According to r²SCAN+rVV10, K<sub>2</sub>ReBr<sub>2</sub>Cl<sub>4</sub> in I4/mmm has a largest atomic moment of 1.81 μB, a magnetisation of 0.00 T and a lead of parallel spins over the best other order of -20 meV per magnetic atom.
At the PBE level, NaLa<sub>2</sub>Sb<sub>4</sub> in P-4m2 shows a density of 5.60 g/cm³, an energy above competing phases of 108 meV/atom, a cohesive energy of 3.63 eV/atom and a states at Fermi level of 1.04 per eV per atom.
According to HSE06, CsRbTe in Pnma has a calculated least direct gap of 2.45 eV.
According to r²SCAN+rVV10, Eu<sub>2</sub>GaO<sub>4</sub> in I4/mmm has a shear modulus of 87 GPa and a Young's modulus of 224 GPa.